DFT results

[r²SCAN+rVV10] MgSn₅Te₆ (C2/m, monoclinic): hole effective mass at 8° from the normal to the ab plane = 0.064 m_e, hole effective mass along [010] = 0.10 m_e, hole eff. mass (8° from a) = 0.22 m_e
[r²SCAN+U] Mn3SnO8 (P63mc): effective hole mass parallel to the ab plane = 6.1 m_e, m*h,∥c = 11 m_e
[r2SCAN] K₂CrTe₃O₁₂ (C2/m, monoclinic): hole eff. mass (2° from a) = 3.3 m_e, hole effective mass along [010] = 3.3 m_e
[r2SCAN] SrAuScSe3 (Cmcm): a-axis hole effective mass = 0.32 m_e, m*h,∥c = 1.0 m_e, hole effective mass along [010] = 4.2 m_e
[r2SCAN] K₂Tl₂SnO₆ (C2/m, monoclinic): hole effective mass along [010] = 1.8 m_e, effective mass of holes at 7° to the bc-plane normal = 7.4 m_e, mh at 7° to [001] = 31 m_e
[r²SCAN+rVV10] GeAtBr (P3m1): effective hole mass parallel to the ab plane = 1.2 m_e, m*h,∥c = 1.2 m_e
[r²SCAN+U] NaMnSi₂O₆ (C2/c, monoclinic): mh at 3° to [001] = 2.5 m_e, hole effective mass along [010] = 14 m_e, effective mass of holes at 3° to the bc-plane normal = 48 m_e
[r2SCAN] Li2CeF6 (P-31m): effective hole mass parallel to the ab plane = 3.9 m_e, m*h,∥c = 4.7 m_e